Relaxed structures from a DFT study of these cases:
- bis(acetylacetonato)dicarbonylruthenium adsorbed on a full inhibitor layer of bis(dimethylamino)dimethylsilane (bound by SiMe2(NMe2)2 → SiC4H12N* + C2H6N*; 1.1 per nm²) on bare TiN(100)
- the reaction Ru(acac)2(CO)2 → C12H13O6Ru* + H* (by C-H scission, with the H going to the surface's N; Ru(acac)2(CO)2 = bis(acetylacetonato)dicarbonylruthenium) at a full inhibitor layer of bis(dimethylamino)dimethylsilane (bound by SiMe2(NMe2)2 → SiC4H12N* + C2H6N*; 1.1 per nm²) on bare TiN(100)
- the reaction [C2H6N]* + Ru(acac)2(CO)2 → [C2H6N]Ru(acac)2(CO)* + CO (Ru(acac)2(CO)2 = bis(acetylacetonato)dicarbonylruthenium) at a full inhibitor layer of bis(dimethylamino)dimethylsilane (bound by SiMe2(NMe2)2 → SiC4H12N* + C2H6N*; 1.1 per nm²) on bare TiN(100)
- bis(acetylacetonato)dicarbonylruthenium adsorbed on a full inhibitor layer of bis(dimethylamino)dimethylsilane (bound by SiMe2(NMe2)2 → SiC4H12N* + C2H6N*; 1.1 per nm²), less one molecule per cell, on bare TiN(100)
- the reaction Ru(acac)2(CO)2 → C12H13O6Ru* + H* (by C-H scission, with the H going to the surface's N; Ru(acac)2(CO)2 = bis(acetylacetonato)dicarbonylruthenium) at a full inhibitor layer of bis(dimethylamino)dimethylsilane (bound by SiMe2(NMe2)2 → SiC4H12N* + C2H6N*; 1.1 per nm²), less one molecule per cell, on bare TiN(100)

They can include metastable forms and reference structures, such as a clean host or a free molecule. Learned potentials proposed many of the starting structures, and made any amorphous part.

A slab (C24H50N84O6RuSi2Ti80), relaxed in r2SCAN+rVV10 with the first 80 atoms held:
247
Lattice="13.3585 0 0 0 13.3585 0 0 0 30" pbc="T T F"
N 0 0 6
N 6.679 0 6
Ti 4.676 0.668 6
Ti 11.355 0.668 6
N 2.672 1.336 6
N 9.351 1.336 6
Ti 0.668 2.004 6
Ti 7.347 2.004 6
N 5.343 2.672 6
N 12.023 2.672 6
Ti 3.34 3.34 6
Ti 10.019 3.34 6
N 1.336 4.008 6
N 8.015 4.008 6
Ti 6.011 4.676 6
Ti 12.691 4.676 6
N 4.008 5.343 6
N 10.687 5.343 6
Ti 2.004 6.011 6
Ti 8.683 6.011 6
N 0 6.679 6
N 6.679 6.679 6
Ti 4.676 7.347 6
Ti 11.355 7.347 6
N 2.672 8.015 6
N 9.351 8.015 6
Ti 0.668 8.683 6
Ti 7.347 8.683 6
N 5.343 9.351 6
N 12.023 9.351 6
Ti 3.34 10.019 6
Ti 10.019 10.019 6
N 1.336 10.687 6
N 8.015 10.687 6
Ti 6.011 11.355 6
Ti 12.691 11.355 6
N 4.008 12.023 6
N 10.687 12.023 6
Ti 2.004 12.691 6
Ti 8.683 12.691 6
Ti 0 0 8.112
Ti 6.679 0 8.112
N 4.676 0.668 8.112
N 11.355 0.668 8.112
Ti 2.672 1.336 8.112
Ti 9.351 1.336 8.112
N 0.668 2.004 8.112
N 7.347 2.004 8.112
Ti 5.343 2.672 8.112
Ti 12.023 2.672 8.112
N 3.34 3.34 8.112
N 10.019 3.34 8.112
Ti 1.336 4.008 8.112
Ti 8.015 4.008 8.112
N 6.011 4.676 8.112
N 12.691 4.676 8.112
Ti 4.008 5.343 8.112
Ti 10.687 5.343 8.112
N 2.004 6.011 8.112
N 8.683 6.011 8.112
Ti 0 6.679 8.112
Ti 6.679 6.679 8.112
N 4.676 7.347 8.112
N 11.355 7.347 8.112
Ti 2.672 8.015 8.112
Ti 9.351 8.015 8.112
N 0.668 8.683 8.112
N 7.347 8.683 8.112
Ti 5.343 9.351 8.112
Ti 12.023 9.351 8.112
N 3.34 10.019 8.112
N 10.019 10.019 8.112
Ti 1.336 10.687 8.112
Ti 8.015 10.687 8.112
N 6.011 11.355 8.112
N 12.691 11.355 8.112
Ti 4.008 12.023 8.112
Ti 10.687 12.023 8.112
N 2.004 12.691 8.112
N 8.683 12.691 8.112
Ti 4.685 0.661 10.196
Ti 11.377 0.658 10.19
N 2.682 1.337 10.245
N 9.361 1.34 10.213
Ti 0.681 1.999 10.24
Ti 7.336 1.989 10.221
N 5.337 2.665 10.249
N 12.025 2.673 10.231
Ti 3.328 3.33 10.222
Ti 10.028 3.363 10.215
N 8.013 4.01 10.228
Ti 5.986 4.672 10.234
Ti 12.688 4.687 10.245
N 10.69 5.348 10.244
Ti 2.007 5.989 10.226
Ti 8.705 6.016 10.216
N 0.002 6.681 10.229
N 6.677 6.677 10.235
Ti 11.353 7.335 10.206
Ti 4.672 7.359 10.202
N 2.669 8.021 10.23
N 9.341 8.018 10.233
Ti 0.658 8.681 10.216
Ti 7.309 8.694 10.217
N 12.024 9.351 10.232
Ti 3.382 10.024 10.224
Ti 10.028 10.01 10.212
N 1.346 10.69 10.246
N 8.017 10.682 10.226
Ti 6.005 11.353 10.222
Ti 12.696 11.37 10.218
N 10.685 12.022 10.216
Ti 8.669 12.691 10.21
N 6.677 13.354 10.226
N 0.001 0.002 10.267
N 1.332 4.003 10.28
N 4.005 5.343 10.251
N 5.343 9.352 10.253
N 4.008 12.03 10.25
Ti 1.997 12.716 10.252
Ti 9.361 1.367 12.191
Ti 5.475 2.714 12.236
Ti 12.031 2.658 12.229
Ti 8.023 4.022 12.209
Ti 0.082 6.678 12.233
Ti 6.679 6.652 12.22
Ti 2.666 8.063 12.21
Ti 9.271 8.054 12.209
Ti 12.048 9.442 12.214
Ti 1.332 10.706 12.233
Ti 8.022 10.678 12.21
Ti 10.663 12.018 12.211
N 11.336 0.66 12.264
Ti 2.548 1.276 12.278
N 0.637 1.991 12.349
Ti 10.634 5.241 12.325
Ti 4 5.424 12.293
N 1.994 6.045 12.315
N 8.674 6.024 12.347
N 4.664 7.333 12.337
N 6.025 11.358 12.328
Ti 4.005 11.935 12.256
Ti 6.824 13.317 12.287
N 7.376 2.005 12.364
N 3.359 3.295 12.433
N 10.015 3.324 12.392
Ti 1.231 4.039 12.419
N 6.018 4.671 12.397
N 12.662 4.691 12.381
N 0.666 8.702 12.376
N 7.353 8.677 12.377
N 3.341 10.029 12.366
N 10.019 10.017 12.373
N 12.678 11.352 12.377
N 2.001 12.675 12.411
N 8.722 12.683 12.351
Ti 13.287 13.332 12.387
Ti 5.373 9.317 12.525
N 11.346 7.4 12.672
N 4.746 0.66 12.78
H 3.418 3.47 13.451
H 3.144 6.021 14.24
H 10.873 1.359 14.408
O 1.351 4.075 14.415
Si 11.442 7.144 14.383
H 10.829 12.44 14.449
Si 5.136 0.46 14.479
O 2.514 1.456 14.452
H 0.471 6.2 14.528
N 5.308 9.177 14.524
N 6.866 13.295 14.588
H 12.395 2.275 14.697
N 10.608 5.599 14.692
H 3.239 9.471 14.722
H 6.529 11.195 14.736
H 8.853 0.554 14.848
H 7.683 1.887 14.801
H 8.677 6.479 14.807
H 4.59 11.425 14.812
N 12.581 0.197 14.854
C 3.357 5.215 14.939
H 0.361 7.924 14.946
H 7.352 8.845 14.867
H 8.229 11.721 14.865
C 11.792 1.412 15.002
H 5.613 2.888 14.976
H 12.35 4.42 15.025
C 13.201 6.967 15.002
H 12.228 11.485 15.014
H 8.73 4.746 15.132
H 9.623 8.751 15.099
C 7.189 11.965 15.128
H 3.129 12.373 15.093
C 11.704 12.43 15.137
C 1.841 0.909 15.227
C 7.848 0.871 15.151
C 4.066 8.971 15.233
C 4.211 12.371 15.221
C 2.267 4.41 15.289
C 9.265 5.694 15.278
H 3.815 7.9 15.339
C 6.381 8.609 15.304
H 11.224 9.442 15.286
H 10.799 3.648 15.412
C 11.359 4.583 15.446
H 6.306 7.503 15.375
C 10.651 8.514 15.387
C 5.129 2.045 15.488
H 4.084 5.455 15.706
H 4.143 2.394 15.783
H 11.497 1.601 16.043
H 13.171 6.655 16.051
H 11.248 12.474 16.136
H 7.823 0.861 16.249
H 1.455 9.288 16.155
H 7.124 11.958 16.226
H 6.369 8.983 16.342
H 4.112 9.383 16.255
O 0.938 11.678 16.337
H 4.406 12.311 16.298
H 5.707 1.877 16.402
H 9.319 5.884 16.358
H 10.647 8.244 16.448
Ru 0.687 0.381 16.478
H 11.47 4.864 16.503
O 0.292 2.44 16.643
C 2.12 3.989 16.671
C 1.122 9.497 17.168
C 0.541 10.879 17.247
C 1.186 3.174 17.262
H 2.788 4.499 17.355
H 0.419 8.736 17.501
C 2.049 0.36 17.787
H 2.001 9.45 17.818
O 12.53 0.098 17.888
C 13.013 11.165 18.295
O 2.944 0.237 18.496
C 12.35 12.375 18.53
C 1.08 3.168 18.769
H 0.203 3.76 19.05
H 12.777 10.342 18.956
H 0.898 2.159 19.141
H 10.33 12.625 19.131
H 1.955 3.592 19.26
C 11.3 12.444 19.602
H 11.244 11.532 20.192
H 11.501 13.296 20.252

A slab (C23H50N84O5RuSi2Ti80), relaxed in r2SCAN+rVV10 with the first 80 atoms held:
245
Lattice="13.3585 0 0 0 13.3585 0 0 0 30" pbc="T T F"
N 0 0 6
N 6.679 0 6
Ti 4.676 0.668 6
Ti 11.355 0.668 6
N 2.672 1.336 6
N 9.351 1.336 6
Ti 0.668 2.004 6
Ti 7.347 2.004 6
N 5.343 2.672 6
N 12.023 2.672 6
Ti 3.34 3.34 6
Ti 10.019 3.34 6
N 1.336 4.008 6
N 8.015 4.008 6
Ti 6.011 4.676 6
Ti 12.691 4.676 6
N 4.008 5.343 6
N 10.687 5.343 6
Ti 2.004 6.011 6
Ti 8.683 6.011 6
N 0 6.679 6
N 6.679 6.679 6
Ti 4.676 7.347 6
Ti 11.355 7.347 6
N 2.672 8.015 6
N 9.351 8.015 6
Ti 0.668 8.683 6
Ti 7.347 8.683 6
N 5.343 9.351 6
N 12.023 9.351 6
Ti 3.34 10.019 6
Ti 10.019 10.019 6
N 1.336 10.687 6
N 8.015 10.687 6
Ti 6.011 11.355 6
Ti 12.691 11.355 6
N 4.008 12.023 6
N 10.687 12.023 6
Ti 2.004 12.691 6
Ti 8.683 12.691 6
Ti 0 0 8.112
Ti 6.679 0 8.112
N 4.676 0.668 8.112
N 11.355 0.668 8.112
Ti 2.672 1.336 8.112
Ti 9.351 1.336 8.112
N 0.668 2.004 8.112
N 7.347 2.004 8.112
Ti 5.343 2.672 8.112
Ti 12.023 2.672 8.112
N 3.34 3.34 8.112
N 10.019 3.34 8.112
Ti 1.336 4.008 8.112
Ti 8.015 4.008 8.112
N 6.011 4.676 8.112
N 12.691 4.676 8.112
Ti 4.008 5.343 8.112
Ti 10.687 5.343 8.112
N 2.004 6.011 8.112
N 8.683 6.011 8.112
Ti 0 6.679 8.112
Ti 6.679 6.679 8.112
N 4.676 7.347 8.112
N 11.355 7.347 8.112
Ti 2.672 8.015 8.112
Ti 9.351 8.015 8.112
N 0.668 8.683 8.112
N 7.347 8.683 8.112
Ti 5.343 9.351 8.112
Ti 12.023 9.351 8.112
N 3.34 10.019 8.112
N 10.019 10.019 8.112
Ti 1.336 10.687 8.112
Ti 8.015 10.687 8.112
N 6.011 11.355 8.112
N 12.691 11.355 8.112
Ti 4.008 12.023 8.112
Ti 10.687 12.023 8.112
N 2.004 12.691 8.112
N 8.683 12.691 8.112
Ti 11.349 0.613 10.203
Ti 4.694 0.669 10.217
N 2.675 1.328 10.239
N 9.356 1.338 10.24
Ti 0.659 1.978 10.216
Ti 7.338 1.977 10.249
N 5.345 2.666 10.236
N 12.021 2.663 10.23
Ti 3.349 3.325 10.214
Ti 10.019 3.34 10.209
N 1.331 4.003 10.232
N 8.013 4.003 10.233
Ti 6.006 4.663 10.223
Ti 12.673 4.706 10.222
N 10.682 5.339 10.225
N 4.005 5.351 10.233
Ti 1.993 6.02 10.223
Ti 8.707 6.019 10.228
N 6.68 6.679 10.237
N 13.354 6.689 10.228
Ti 11.346 7.335 10.248
Ti 4.68 7.378 10.198
N 2.671 8.021 10.23
N 9.347 8.033 10.248
Ti 0.66 8.684 10.232
Ti 7.327 8.697 10.235
N 12.019 9.355 10.246
Ti 3.379 10.011 10.217
Ti 10.033 10.061 10.237
N 1.331 10.686 10.24
Ti 6.017 11.362 10.24
Ti 12.649 11.384 10.207
N 4.009 12.028 10.241
N 10.679 12.019 10.226
Ti 1.989 12.692 10.215
Ti 8.706 12.698 10.244
N 0 13.355 10.24
N 5.35 9.357 10.255
N 8.02 10.695 10.252
N 6.693 13.351 10.27
Ti 2.571 1.359 12.223
Ti 12.064 2.665 12.205
Ti 1.339 4.009 12.208
Ti 8.007 4.007 12.218
Ti 3.976 5.352 12.217
Ti 0.091 6.664 12.24
Ti 6.663 6.658 12.221
Ti 2.679 8.04 12.226
Ti 9.263 8.038 12.243
Ti 12.04 9.437 12.231
Ti 1.336 10.685 12.226
Ti 8.022 10.695 12.249
Ti 3.983 11.942 12.222
N 11.38 0.665 12.257
Ti 9.382 1.376 12.298
Ti 5.358 2.766 12.254
N 10.026 3.339 12.318
N 12.7 4.673 12.349
Ti 10.649 5.228 12.294
N 4.666 7.322 12.307
N 12.673 11.337 12.319
N 6.011 11.361 12.338
N 2.004 12.694 12.328
Ti 6.803 0.001 12.368
N 0.659 2.007 12.362
N 7.349 2.016 12.391
N 3.327 3.339 12.366
N 6.002 4.688 12.389
N 2.013 6.015 12.393
N 8.674 6.019 12.36
N 0.661 8.692 12.378
N 7.343 8.685 12.397
N 3.329 10.03 12.351
N 10.029 10.035 12.389
N 8.708 12.688 12.407
Ti 13.322 13.301 12.388
Ti 5.349 9.331 12.53
N 11.347 7.351 12.632
N 4.616 0.658 12.711
Ti 10.701 12.04 12.816
Si 4.903 0.713 14.431
O 9.931 1.541 14.41
Si 11.274 7.045 14.354
H 0.434 6.614 14.515
N 5.125 9.125 14.499
N 13.229 12.958 14.549
N 6.53 0.032 14.647
H 5.513 3.228 14.572
N 10.715 5.357 14.604
H 9.046 8.18 14.63
H 3.023 9.071 14.579
H 0.384 10.911 14.605
H 1.776 12.041 14.587
C 10.49 0.528 14.724
H 1.288 1.165 14.802
H 12.641 4.485 14.804
H 8.652 5.818 14.818
H 5.869 11.357 14.768
H 12.959 1.638 15.03
H 3.845 2.873 15.032
H 9.085 4.101 15.036
H 3.82 7.523 14.999
H 7.156 9.226 15.023
H 7.613 11.634 15.038
C 0.766 11.874 14.966
H 7.553 1.853 15.071
C 4.866 2.486 15.063
H 11.268 3.392 15.111
C 13.006 7.154 15.067
H 13.317 8.197 15.145
C 3.898 8.628 15.072
C 0.319 0.835 15.208
C 11.65 4.408 15.242
C 9.395 5.136 15.225
C 10.014 8.162 15.157
H 10.362 9.195 15.243
C 6.604 12.024 15.209
Ru 11.256 12.399 15.244
H 6.419 7.637 15.303
C 6.235 8.733 15.333
H 3.724 12.032 15.325
C 7.377 0.877 15.515
C 3.828 13.088 15.59
H 2.837 0.147 15.744
H 8.327 0.386 15.676
H 5.198 2.481 16.105
H 13.027 6.712 16.065
H 3.814 8.877 16.14
H 0.82 11.789 16.058
H 9.763 7.803 16.16
O 12.008 10.522 16.151
H 0.41 0.71 16.289
H 11.714 4.588 16.323
H 9.448 5.261 16.313
O 9.587 11.685 16.282
H 6.463 12.051 16.297
H 6.052 8.987 16.388
H 6.916 0.997 16.504
H 4.352 13.113 16.553
O 9.697 1.45 17.159
H 11.664 8.18 17.228
H 8.004 9.963 17.221
O 12.063 13.187 17.271
C 12.172 10.264 17.395
H 0.018 8.498 17.486
C 9.124 11.765 17.477
C 12.368 8.812 17.766
C 8.632 10.426 17.984
H 9.497 9.771 18.129
C 9.311 0.883 18.186
C 12.18 12.569 18.347
C 9.002 12.85 18.34
C 12.225 11.162 18.455
H 12.249 8.654 18.836
H 8.08 10.497 18.92
H 8.601 12.588 19.313
H 12.034 1.053 19.419
C 9.063 1.739 19.425
H 9.661 2.647 19.358
H 12.337 10.744 19.447
H 8.009 2.03 19.454
C 12.331 0.024 19.611
H 0.018 0.011 19.934
H 9.283 1.213 20.355
H 11.732 12.965 20.423

A slab (C18H32N82O6RuSiTi80), relaxed in r2SCAN+rVV10 with the first 80 atoms held:
220
Lattice="13.3585 0 0 0 13.3585 0 0 0 27.5" pbc="T T F"
N 0 0 6
N 6.679 0 6
Ti 4.676 0.668 6
Ti 11.355 0.668 6
N 2.672 1.336 6
N 9.351 1.336 6
Ti 0.668 2.004 6
Ti 7.347 2.004 6
N 5.343 2.672 6
N 12.023 2.672 6
Ti 3.34 3.34 6
Ti 10.019 3.34 6
N 1.336 4.008 6
N 8.015 4.008 6
Ti 6.011 4.676 6
Ti 12.691 4.676 6
N 4.008 5.343 6
N 10.687 5.343 6
Ti 2.004 6.011 6
Ti 8.683 6.011 6
N 0 6.679 6
N 6.679 6.679 6
Ti 4.676 7.347 6
Ti 11.355 7.347 6
N 2.672 8.015 6
N 9.351 8.015 6
Ti 0.668 8.683 6
Ti 7.347 8.683 6
N 5.343 9.351 6
N 12.023 9.351 6
Ti 3.34 10.019 6
Ti 10.019 10.019 6
N 1.336 10.687 6
N 8.015 10.687 6
Ti 6.011 11.355 6
Ti 12.691 11.355 6
N 4.008 12.023 6
N 10.687 12.023 6
Ti 2.004 12.691 6
Ti 8.683 12.691 6
Ti 0 0 8.112
Ti 6.679 0 8.112
N 4.676 0.668 8.112
N 11.355 0.668 8.112
Ti 2.672 1.336 8.112
Ti 9.351 1.336 8.112
N 0.668 2.004 8.112
N 7.347 2.004 8.112
Ti 5.343 2.672 8.112
Ti 12.023 2.672 8.112
N 3.34 3.34 8.112
N 10.019 3.34 8.112
Ti 1.336 4.008 8.112
Ti 8.015 4.008 8.112
N 6.011 4.676 8.112
N 12.691 4.676 8.112
Ti 4.008 5.343 8.112
Ti 10.687 5.343 8.112
N 2.004 6.011 8.112
N 8.683 6.011 8.112
Ti 0 6.679 8.112
Ti 6.679 6.679 8.112
N 4.676 7.347 8.112
N 11.355 7.347 8.112
Ti 2.672 8.015 8.112
Ti 9.351 8.015 8.112
N 0.668 8.683 8.112
N 7.347 8.683 8.112
Ti 5.343 9.351 8.112
Ti 12.023 9.351 8.112
N 3.34 10.019 8.112
N 10.019 10.019 8.112
Ti 1.336 10.687 8.112
Ti 8.015 10.687 8.112
N 6.011 11.355 8.112
N 12.691 11.355 8.112
Ti 4.008 12.023 8.112
Ti 10.687 12.023 8.112
N 2.004 12.691 8.112
N 8.683 12.691 8.112
N -0.001 0.002 10.235
Ti 4.703 0.672 10.247
Ti 11.368 0.692 10.203
N 2.669 1.337 10.24
N 9.354 1.337 10.229
Ti 0.651 2.035 10.206
Ti 7.343 2.008 10.242
N 5.341 2.674 10.234
Ti 3.325 3.337 10.225
Ti 10.04 3.349 10.216
Ti 6.021 4.661 10.239
N 10.692 5.34 10.234
N 4.005 5.353 10.237
Ti 1.979 5.993 10.22
Ti 8.697 6.024 10.217
N 6.68 6.678 10.235
Ti 11.363 7.342 10.208
Ti 4.683 7.375 10.205
N 2.664 8.011 10.236
Ti 0.646 8.68 10.239
Ti 7.317 8.695 10.218
N 12.021 9.349 10.238
Ti 3.375 10.017 10.229
Ti 10.029 9.988 10.231
N 1.341 10.683 10.237
N 8.019 10.682 10.237
Ti 5.998 11.347 10.236
Ti 12.685 11.344 10.216
N 4.009 12.029 10.244
N 10.683 12.023 10.24
Ti 2.006 12.693 10.227
Ti 8.657 12.692 10.23
N 6.68 13.356 10.249
N 12.024 2.677 10.272
N 1.329 4.012 10.272
N 8.026 4.012 10.256
Ti 12.689 4.668 10.252
N 13.355 6.672 10.266
N 9.345 8.015 10.253
N 5.345 9.353 10.259
Ti 2.585 1.358 12.215
Ti 9.37 1.353 12.213
Ti 5.383 2.78 12.245
Ti 3.986 5.353 12.216
Ti 6.677 6.669 12.226
N 11.35 7.354 12.242
Ti 2.674 8.028 12.218
Ti 1.317 10.694 12.222
Ti 8.015 10.667 12.222
Ti 3.975 11.942 12.234
Ti 10.675 12.025 12.22
Ti 13.345 13.336 12.219
N 11.355 0.651 12.335
N 0.669 1.981 12.318
N 3.348 3.34 12.338
N 10.026 3.294 12.254
Ti 8.036 4.024 12.334
Ti 10.661 5.339 12.299
N 8.676 6.036 12.301
Ti 13.348 6.694 12.342
N 4.665 7.326 12.319
Ti 9.364 7.998 12.347
N 7.35 8.684 12.335
Ti 12.022 9.376 12.295
N 10.008 10.032 12.348
Ti 6.8 13.334 12.328
N 7.357 2.012 12.372
N 6.012 4.7 12.396
N 12.678 4.686 12.365
N 2.01 6.036 12.354
N 0.68 8.693 12.35
N 3.337 10.017 12.388
N 6.009 11.359 12.353
N 12.686 11.36 12.391
N 2.002 12.693 12.39
N 8.706 12.682 12.403
Ti 12.037 2.645 12.545
Ti 1.328 4.023 12.464
Ti 5.364 9.324 12.577
N 4.653 0.684 12.662
Si 4.939 0.806 14.373
O 12.058 2.589 14.415
O 1.256 3.987 14.378
O 9.729 7.946 14.402
O 8.646 4.225 14.486
C 9.771 4.695 14.464
O 12.862 6.885 14.488
N 5.398 9.075 14.534
H 5.589 3.321 14.554
H 7.15 7.896 14.637
N 6.568 0.127 14.654
H 1.658 8.124 14.831
H 7.575 1.993 14.856
C 12.886 8.113 14.879
H 3.588 10.066 14.924
H 5.949 11.456 14.854
C 4.933 2.571 15.021
H 3.916 2.968 15.009
C 10.394 8.868 14.951
C 11.813 9.025 14.969
H 8.577 0.552 15.095
Ru 11.399 5.21 15.114
H 3.541 12.191 15.076
H 5.655 7.075 15.185
C 6.199 8.041 15.155
H 8.606 9.972 15.236
H 7.638 11.782 15.217
H 2.687 0.357 15.274
C 7.587 0.99 15.274
C 6.623 12.174 15.315
C 0.851 8.587 15.402
C 4.301 9.402 15.414
H 0.958 9.672 15.381
H 12.115 9.964 15.422
C 3.666 13.235 15.373
C 11.892 3.228 15.599
C 0.888 4.286 15.58
H 2.171 5.97 15.746
H 3.752 8.495 15.724
C 9.594 9.9 15.692
H 10.081 10.876 15.724
H 10.016 2.327 16.09
H 5.275 2.525 16.061
C 13.047 3.919 16.18
H 6.442 8.288 16.2
C 1.886 5.103 16.35
H 4.649 9.884 16.342
H 7.445 1.053 16.361
H 0.955 8.249 16.439
H 6.4 12.258 16.387
H 3.935 13.241 16.434
C 10.998 2.46 16.543
H 2.797 4.521 16.522
H 11.43 1.472 16.739
C 10.767 5.809 16.724
H 9.453 9.556 16.723
H 12.971 4.143 17.236
H 1.498 5.443 17.309
H 10.873 2.988 17.488
O 10.181 6.162 17.666

A slab (C18H32N82O6RuSiTi80), relaxed in r2SCAN+rVV10 with the first 80 atoms held:
220
Lattice="13.3585 0 0 0 13.3585 0 0 0 27.5" pbc="T T F"
N 0 0 6
N 6.679 0 6
Ti 4.676 0.668 6
Ti 11.355 0.668 6
N 2.672 1.336 6
N 9.351 1.336 6
Ti 0.668 2.004 6
Ti 7.347 2.004 6
N 5.343 2.672 6
N 12.023 2.672 6
Ti 3.34 3.34 6
Ti 10.019 3.34 6
N 1.336 4.008 6
N 8.015 4.008 6
Ti 6.011 4.676 6
Ti 12.691 4.676 6
N 4.008 5.343 6
N 10.687 5.343 6
Ti 2.004 6.011 6
Ti 8.683 6.011 6
N 0 6.679 6
N 6.679 6.679 6
Ti 4.676 7.347 6
Ti 11.355 7.347 6
N 2.672 8.015 6
N 9.351 8.015 6
Ti 0.668 8.683 6
Ti 7.347 8.683 6
N 5.343 9.351 6
N 12.023 9.351 6
Ti 3.34 10.019 6
Ti 10.019 10.019 6
N 1.336 10.687 6
N 8.015 10.687 6
Ti 6.011 11.355 6
Ti 12.691 11.355 6
N 4.008 12.023 6
N 10.687 12.023 6
Ti 2.004 12.691 6
Ti 8.683 12.691 6
Ti 0 0 8.112
Ti 6.679 0 8.112
N 4.676 0.668 8.112
N 11.355 0.668 8.112
Ti 2.672 1.336 8.112
Ti 9.351 1.336 8.112
N 0.668 2.004 8.112
N 7.347 2.004 8.112
Ti 5.343 2.672 8.112
Ti 12.023 2.672 8.112
N 3.34 3.34 8.112
N 10.019 3.34 8.112
Ti 1.336 4.008 8.112
Ti 8.015 4.008 8.112
N 6.011 4.676 8.112
N 12.691 4.676 8.112
Ti 4.008 5.343 8.112
Ti 10.687 5.343 8.112
N 2.004 6.011 8.112
N 8.683 6.011 8.112
Ti 0 6.679 8.112
Ti 6.679 6.679 8.112
N 4.676 7.347 8.112
N 11.355 7.347 8.112
Ti 2.672 8.015 8.112
Ti 9.351 8.015 8.112
N 0.668 8.683 8.112
N 7.347 8.683 8.112
Ti 5.343 9.351 8.112
Ti 12.023 9.351 8.112
N 3.34 10.019 8.112
N 10.019 10.019 8.112
Ti 1.336 10.687 8.112
Ti 8.015 10.687 8.112
N 6.011 11.355 8.112
N 12.691 11.355 8.112
Ti 4.008 12.023 8.112
Ti 10.687 12.023 8.112
N 2.004 12.691 8.112
N 8.683 12.691 8.112
N 13.356 0.002 10.235
Ti 4.701 0.67 10.235
Ti 11.363 0.682 10.207
N 2.671 1.337 10.239
N 9.354 1.337 10.23
Ti 0.656 2.03 10.214
Ti 7.34 2.001 10.24
N 5.339 2.674 10.232
Ti 3.323 3.337 10.227
Ti 10.027 3.345 10.214
N 8.021 4.013 10.239
Ti 6.018 4.662 10.234
N 4.005 5.353 10.237
Ti 1.983 5.996 10.217
Ti 8.693 6.03 10.222
N 6.68 6.678 10.235
Ti 11.363 7.343 10.211
Ti 4.688 7.376 10.206
N 2.666 8.011 10.235
Ti 0.643 8.676 10.234
Ti 7.32 8.693 10.219
N 12.022 9.349 10.235
Ti 3.375 10.016 10.229
Ti 10.031 9.985 10.232
N 1.341 10.681 10.237
N 8.019 10.683 10.237
Ti 5.998 11.346 10.234
Ti 12.685 11.344 10.215
N 4.008 12.029 10.243
N 10.682 12.021 10.239
Ti 2.007 12.694 10.226
Ti 8.658 12.696 10.235
N 6.678 13.353 10.249
N 12.022 2.679 10.26
N 1.331 4.011 10.264
Ti 12.702 4.678 10.25
N 10.693 5.341 10.251
N 13.357 6.676 10.266
N 9.347 8.013 10.256
N 5.346 9.352 10.26
Ti 2.579 1.357 12.218
Ti 9.369 1.353 12.215
Ti 5.374 2.778 12.239
Ti 3.99 5.353 12.215
Ti 6.678 6.667 12.227
N 11.355 7.348 12.246
Ti 2.673 8.026 12.215
Ti 1.321 10.698 12.219
Ti 8.017 10.665 12.221
Ti 3.976 11.94 12.233
Ti 10.675 12.03 12.221
Ti 13.343 13.335 12.219
N 11.353 0.654 12.347
N 0.671 1.981 12.333
N 3.352 3.34 12.347
N 10.008 3.321 12.294
Ti 8.022 4.022 12.279
N 12.685 4.691 12.347
Ti 10.663 5.334 12.288
N 8.686 6.017 12.342
N 4.667 7.325 12.32
N 0.684 8.698 12.333
N 7.353 8.681 12.335
Ti 12.025 9.378 12.299
N 10.006 10.032 12.342
Ti 6.798 13.333 12.327
N 7.35 2.01 12.37
Ti 12.047 2.661 12.381
Ti 1.336 4.022 12.426
N 6.005 4.697 12.387
N 2.014 6.034 12.352
Ti 13.345 6.679 12.368
Ti 9.369 7.986 12.352
N 3.338 10.016 12.391
N 6.01 11.357 12.352
N 12.686 11.359 12.391
N 2.002 12.693 12.391
N 8.704 12.683 12.406
Ti 5.366 9.323 12.575
N 4.65 0.681 12.669
Si 4.931 0.802 14.376
O 12.044 2.694 14.41
O 1.234 3.984 14.393
O 13.028 6.962 14.435
O 9.751 7.933 14.404
N 5.416 9.08 14.536
H 5.592 3.311 14.561
O 8.373 4.177 14.64
H 7.177 7.916 14.633
N 6.554 0.11 14.662
C 9.525 4.415 14.788
C 12.966 8.167 14.843
H 5.927 11.441 14.849
H 7.562 1.966 14.867
H 1.732 8.318 14.884
C 10.436 8.887 14.869
C 11.854 9.052 14.877
H 3.603 10.06 14.935
C 4.937 2.565 15.034
H 3.921 2.968 15.029
H 8.564 0.521 15.092
H 8.649 10.004 15.113
H 3.521 12.195 15.083
Ru 11.28 4.613 15.154
H 5.696 7.092 15.213
C 6.232 8.062 15.161
H 7.61 11.76 15.241
H 2.677 0.367 15.276
C 7.578 0.963 15.281
H 12.129 10.007 15.314
C 6.595 12.156 15.323
C 0.879 8.713 15.436
C 4.326 9.406 15.423
H 0.918 9.804 15.443
C 3.652 13.239 15.38
H 10.126 10.95 15.502
C 0.858 4.289 15.57
H 1.999 6.077 15.609
C 9.647 9.97 15.552
C 12.163 2.765 15.727
H 3.788 8.497 15.748
H 5.286 2.515 16.071
H 10.534 1.461 16.154
H 6.486 8.326 16.2
C 13.123 3.701 16.25
C 1.717 5.283 16.3
C 10.859 5.952 16.331
H 4.678 9.899 16.345
H 7.443 1.022 16.37
H 6.354 12.24 16.391
H 3.92 13.245 16.442
H 12.131 0.788 16.528
H 0.968 8.361 16.468
C 11.521 1.7 16.553
H 2.637 4.789 16.633
H 9.532 9.697 16.606
O 10.627 6.77 17.117
H 1.217 5.71 17.169
H 13.075 3.883 17.318
H 11.423 2.015 17.592
